YAl5N6 (space group P3m1, trigonal) / HSE06@PBE / computed widest band gap in the vicinity of the Fermi level 3.726 eV / computed HOMO-LUMO energy gap ΔEHL 3.726 eV
CaZn2Sb2 (space group P-3m1, trigonal), (11-20)-oriented surface, 9.0 Å thin film / PBEsol / ionization potential 3.98 eV
LiTi2O4 (space group Imm2) / PBEsol / lattice constant a 3.798 Å / cell length b 4.016 Å / unit-cell edge length c 8.983 Å
LiInBr2I2 (space group P2/m, monoclinic), Sn-on-In substitution (Sn_In), 1 of 4 replaced / PBE+D3(BJ) / ΔE_sub 0.63 eV
NbSi2C3 (space group P3m1, trigonal), neutral missing Si atom (V_Si) (site 1 of 2), 24-atom supercell, referenced to the pure elements / BLYP / formation enthalpy 4.59 eV
Pb4Te3Se (space group Pmmm) / PBEsol / bulk modulus B0 47 GPa
rock-salt ScN (space group Fm-3m), (001) surface, 11.3 Å film / PBE / ionization potential 3.55 eV
GaAlAsSb (space group Pmm2, orthorhombic) / HSE06@PBE / computed VBM–CBM gap 0.64 eV
Ca6AuMg (space group C2/m), (100) surface, 5.9 Å film / PBE / N(E) within ~0.2 eV of EF 1.015 states/eV per atom
Ir2PdNiSi3Ge (space group Pm, monoclinic) / LDA / volume per atom 13.8 Å3/atom
TaSi2 (tantalum disilicide) (space group I4/mmm, tetragonal), (001)-oriented surface, 8.2 Å thin film / PBEsol / N(E) within ~0.2 eV of EF 0.383 states/eV per atom
rock-salt tantalum carbide, neutral missing Ta atom (V_Ta), Ta-rich case, periodic cell with 32 atoms / r2SCAN / formation enthalpy 3.89 eV